Calculated properties

formula  space group  system  theory  remark  result
alpha-Al<sub>2</sub>O<sub>3</sub>  R-3c, #167  Na at the Al position, spin state with total moment 2 μB for defect charge 0 and 1 μB for defect charge -1  DD-r²SCAN  such barriers missed their lab check, and real ones can be far lower  non-radiative hole-capture barrier by Marcus theory, starting from charge state -1 0.05 eV
AlF<sub>3</sub>  -  recoil event initiated on the fluorine sublattice, α-AlF<sub>3</sub>, CN = 2 (Al), 176 atoms, 0 K, knock-on ~3° off an anti-bond direction (away from the bonded neighbour), 29° from the closest bond, θ<sub>c</sub> = 57°, miss distance 0.8 Å to the F atom 5.0 Å in front, one MD run with 39.1 eV PKA energy  r²SCAN molecular dynamics  -  displacement of the primary knock-on atom from its lattice site at 2.82 fs 0.55 angstrom; displacement of the primary knock-on atom from its lattice site at 3.97 fs 0.76 angstrom; displacement of the primary knock-on atom from its lattice site at 6.44 fs 1.12 angstrom; displacement of the primary knock-on atom from its lattice site at 9.54 fs 1.45 angstrom; displacement of the primary knock-on atom from its lattice site at 14.05 fs 1.83 angstrom; displacement of the primary knock-on atom from its lattice site at 20.32 fs 2.29 angstrom
OH-terminated α-cristobalite SiO<sub>2</sub>(101) bearing 4.9 single Si–OH groups per square nanometer  -  C atom (in C4H11N2, which has no bond to the surface; bonded to 3 H and N; one of 2 alike) of reacted N,N'-dimethylacetamidine (turned into C4H11N2 (with H from the slab, with no bond to the surface)), 0.61 nm⁻² coverage  HSE06 ΔSCF on r²SCAN+rVV10 geometries  not checked against measurements; other products may be lower  core-level C 1s binding-energy shift (relative to C bonded to 3 H and N in gaseous HMe-amd, a mean over 2 such atoms) 0.91 eV
c-In<sub>2</sub>O<sub>3</sub>  -  complex of Mg at the In position and Hf at the In position, global-minimum configuration found for each charge state  DD-r²SCAN  the supercell may bias an open shell's anisotropy; not checked against measurements  biaxial strain coefficient of the defect formation energy ((001) plane, tensile positive), lowest value over all orientations, charge state +1, Fermi energy at the valence-band edge 20 meV/%; biaxial strain coefficient of the defect formation energy ((001) plane, tensile positive), highest value over all orientations, charge state +1, Fermi energy at the valence-band edge 83 meV/%; rate of change of the formation energy with uniaxial-stress tensile strain along [110], q = +1, Fermi energy at the valence band edge, lowest value over orientations 0 meV/%; formation energy change per unit tensile strain under [110] uniaxial stress, highest value over orientations, q = +1, E<sub>F</sub> at the valence band maximum 30 meV/%
4H-SiC(0001), with one H on each top Si atom  -  etch step (*C)3Si• + COF2(g) → (*C)3SiF + COF(g) (the dangling bond taking F from COF2), 0.98 nm² cell  HSE06-D3(BJ)//r²SCAN+rVV10 with a CCSD(T) cluster correction  not checked against measurements; on the hexagonally stacked one of this polytype's two terraces  adsorption energy E<sub>ads</sub> before reaction (negative = exothermic) -0.15 eV; E(separated products) − E(separated reactants) -1.52 eV; adsorbed product complex energy with respect to the isolated reactants -1.67 eV; desorption energy of the gas-phase product 0.16 eV
interstitially incorporated O close to where an amorphous Al<sub>2</sub>O<sub>3</sub> film meets a single layer of MoS<sub>2</sub>  -  at a depth of 5.5 Å in amorphous Al<sub>2</sub>O<sub>3</sub> from interface 1, bonded to 2 Al + 1 O for q = +1 and to 3 Al for q = -2  r²SCAN+rVV10  one site in one model; a metastable level in HSE06; the glass itself may hold the carrier; not converged with the cell's size; its depth differs with its charge; the same calculation in HSE06 missed its lab check  ε(-1/-2) − E<sub>VBM</sub> (monolayer MoS<sub>2</sub>) 0.58 eV
Zn_4 on β-Si<sub>3</sub>N<sub>4</sub>(10-10) (4.5 NH<sub>2</sub> nm⁻² and 4.5 NH nm⁻²)  -  lowest-lying isomer found, unreacted with the support  r²SCAN+rVV10  this method missed its lab check; may include a change of the surface itself  per-atom dissociation energy of the supported cluster into isolated adatoms 0.45 eV; dissociation energy for loss of one atom as an isolated adatom 1.01 eV; energy per atom relative to the bulk metal 1.00 eV; E<sub>b</sub> = (E<sub>slab</sub> + n E<sub>atom</sub> − E<sub>cluster</sub>/slab)/n 0.69 eV; fragmentation energy, N → 2 + 2 atoms, both fragments adsorbed 1.50 eV
hydroxylated (001) surface of monoclinic HfO<sub>2</sub> with 7.6 bridging OH groups per nm²  -  band of the Mo-O stretch of O bonded to Hf and Mo (one mode per cell) at the reacting site after the step O-H* + MoO2Cl2 → O-MoO2Cl* + HCl, A<sub>cell</sub> = 1.1 nm²  r²SCAN+rVV10  such values missed their lab check in r2SCAN+rVV10; the product may have lower forms  ω<sub>harm</sub> 877 cm^-1; harmonic wavenumber ν̃ of the deuterated analogue (D instead of H) 875 cm^-1
amorphous SiOCN with 11% H (modelled as Si40O40N18C10H14)  -  reaction Si-O + CH3OH → Si-OCH3 + H-O of one molecule with one Si-O bond, at one 1.63 Å bond picked for a low transition state, with the attacked Si bonded to 4 O, and the leaving O to 2 Si at an angle of 144° to the bond  rev-vdW-DF2 on r²SCAN+rVV10 geometries  not checked against measurements; the glass is a bond-switching model  insertion energy of the intact molecule from the gas phase to a site beside the bond in the empty glass -0.80 eV
clean AlN(10-10) surface  -  ordered monolayer of the carboxylic acid C13H23F3O2 (R-COOH → RCOO* + H*, R = 12,12,12-trifluorododecyl, H* on a surface anion), packing density 4.32 molecules/nm², 2 per supercell  optB88-vdW on rev-vdW-DF2 geometries  this kind of calculation missed its lab check; such changes were mostly too negative  ΔWF upon coating (vacuum-level offset, band bending not included) 0.36 eV
CrF3(01-12) at its fivefold site  -  reaction Cr(Me2amd)* + 2 F* → Cr vacancy + CrF2(Me2amd)(g) (Me2amd = N,N'-dimethylacetamidinate) at a top Cr atom (originally bonded to 5 F), 1.27 nm² cell  r²SCAN+rVV10  not checked against measurements; includes a rearrangement of the surface  desorption energy (E<sub>des</sub>) of the etch product 7.54 eV
TaN  P-6m2, #187  vacancy-mediated Sb diffusion, substituting for Ta, as a complex with a vacant Ta site  optB86b-vdW on r²SCAN geometries  not checked against measurements  binding energy of the solute–vacancy pair (positive values mean binding) 0.53 eV
Ru-site In in amorphous Ru<sub>50</sub>Zr<sub>50</sub>  -  site average  DFT (r2SCAN)  not checked against measurements; a learned potential made the glass; some hops differ from the host atom's; sites were chosen for an easy hop of the host's atom  energy gained on bringing a Ru vacancy from far away to a neighbouring site 0.00 eV
B1 MgO  -  complex of Ti at the Mg position and Na at the Mg position, global-minimum configuration found for each charge state  DD-r²SCAN  the supercell may bias an open shell's anisotropy; not checked against measurements  minimum principal component of the elastic dipole tensor for q = 0 (positive = expansive) 5.6 eV; second-largest principal component of the elastic dipole tensor for charge state 0 (positive if the defect expands the lattice) 7.0 eV; largest principal value of the elastic dipole tensor in charge state 0 (positive for lattice expansion) 7.9 eV
amorphous HfO2 on amorphous InGa3Zn2O8  -  In atom (bonded to 6 O at 2.01 to 2.42 Å; 2.7 Å from the defect's centre; 2.6 Å into the amorphous InGa3Zn2O8 from the interface) at an O vacancy with added N (charge +5; 0.3 Å into the amorphous InGa3Zn2O8 from the interface) in a stack  HSE06 ΔSCF  atoms' shifts narrowly missed their lab check; one small model of the interface; includes a wider rearrangement of the stack; atoms move off their sites  core-level shift (CLS) of In 3d from its mean binding energy inside the pristine (defect-free) amorphous InGa<sub>3</sub>Zn<sub>2</sub>O<sub>8</sub> 1.01 eV
Ge(100)-(2×1), with one H on each dimer atom  -  recoil ejection of Ge from the surface, kick along the outward normal to the Ge atom, which has 4 Ge-Ge bonds to the surface and lies 2.72 Å below the highest atom, 1.28 nm² cell at 0 K, one trajectory after a recoil of 10.96 eV  r²SCAN molecular dynamics  -  local moment μ_Ge (within atomic spheres, t = 268.82 fs) 0.73 μ_B
ordered Ge<sub>0.25</sub>Si<sub>0.75</sub>  P-4m2, #115  Nb at the Si position, ordered alloy, host site 2g (neighbors: 2 × Si, 2 × Ge, ⟨d⟩ = 2.38 Å)  DD-RSH-CAM  -  Nb displacement from the ideal lattice site, charge state 0 0.00 angstrom
ordered Hf<sub>0.5</sub>Zr<sub>0.5</sub>O<sub>2</sub>  Pc, #7  complex of Ta at the Hf position and Ga at the Hf position, ordered phase of the alloy, minimum-energy defect configuration at each q  DFT (r2SCAN)  its two charges lie on unlike sites or axes; not checked against measurements  (1-/2-) double acceptor level above the valence band 4.22 eV; linear pressure coefficient of ε(-1/-2) − E<sub>VBM</sub> 37 meV/GPa; d[E<sub>C</sub> − ε(-1/-2)]/dP -24 meV/GPa
a-InGaZnO<sub>4</sub> (6.9 OH/nm²)  -  band of the O-H stretch of OH bonded to Ga and Si (one mode per cell) at the reacting site after the step O-SiH2(NHtBu)* + H2O → O-SiH2(OH)* + tBuNH2 (earlier: SiH2(NHtBu)2 binds at O-H and loses NHtBu as tBuNH2), A<sub>cell</sub> = 1.2 nm²  DFT-PBEsol  not checked against measurements; one small patch, and a learned potential made the glass; the product may have lower forms; rough, from few k-points  IR intensity per cell summed over both in-plane directions 83 km/mol
Sb-doped ZnSe (F-43m, 6.9×10²⁰ cm⁻³, 3.12% of Se sites substituted)  -  neutral dopants in a periodic supercell, lattice constants fixed at the undoped r2SCAN values, -43m site symmetry, without SOC  DFT (r2SCAN)  not checked against measurements; another form is close in energy, and other methods may prefer it; its carriers are neither clearly free nor bound  E<sub>C</sub>(doped) − E<sub>C</sub>(undoped) with the host cores aligned 0.093 eV; CBM spectral weight 97 %; Sb-projected weight of the conduction-band edge 1.3 %; CBM spin splitting (minority − majority) 0.006 eV
two-step (AB) thermal ALD of Ir on single-crystal Ir(100), A = Ir(CH<sub>2</sub>CHCH<sub>2</sub>)(CO)<sub>3</sub>, B = N<sub>2</sub>H<sub>4</sub>  -  doses: 10 Pa for 2 s then 100 Pa for 10 s, with 5 s purges  a mean-field microkinetic model on RPBE//rev-vdW-DF2 (worse than guessing on published processes)  this model missed its lab check; the precursor already loosens a ligand as it lands; the model has no sink for the precursor's carbon, so any that stays limits growth; no growth of Ir, with solid C favoured; that may be false, as this functional puts deposition too far uphill  net Ir GPC at 100 °C 0.00 atoms/nm²; net Ir GPC at 200 °C 0.010 atoms/nm²
amorphous GaZnO_x (Ga/Zn = 2/1)  -  Ga atom (neighbours O at 1.86, 1.86 and 1.92 Å; nearest metal Zn at 2.69 Å; 3.05 Å from the defect) with the most spin in its sphere at an O vacancy holding one H (charge 0; as H on metal; the missing O was bonded to 3 Ga; nearest metals Ga at 2.2 Å, Ga at 2.3 Å, Ga at 2.4 Å, Ga at 2.7 Å and Zn at 3.0 Å)  DFT (r2SCAN)  a learned potential made the glass; this form is never the stable one in HSE06  s-orbital spin population in the atom's PAW sphere 0.148 electrons; l = 1 projected spin population in the atom's PAW augmentation sphere 0.114 electrons; l = 2 spin population in the atom's PAW augmentation sphere 0.002 electrons
HfSiO<sub>4</sub>  I4<sub>1</sub>/amd, #141  complex of Si on the Hf site and Si on the Hf site, charge -1, spin 1/2, about C1 symmetry, nucleus: Hf with 8 O at 2.06 to 2.31 Å, 3.19 Å from the atom with the most spin  PBEsol on HSE06 geometries  this charge is never the stable one; the isotropic part lacks core polarization  isotropic hyperfine coupling constant of ¹⁷⁷Hf 1.90 MHz; dipolar ¹⁷⁷Hf hyperfine coupling constant T (A∥ = a<sub>iso</sub> + 2T) 0.18 MHz
reaction MoCp(CO)2(NO)* → MoCp(CO)(NO)* + CO* on Mo(321) precovered with 10.8 NH per nm²  -  lateral cell area: 1.67 nm²  r²SCAN+rVV10//rev-vdW-DF2  the same calculation in rev-vdW-DF2 missed its lab check on clean surfaces' barriers; the saddle has no imaginary mode on a rigid slab; an earlier saddle may be higher; the top lies below the separated reactants or products  transition-state energy relative to the gas-phase reactant -2.40 eV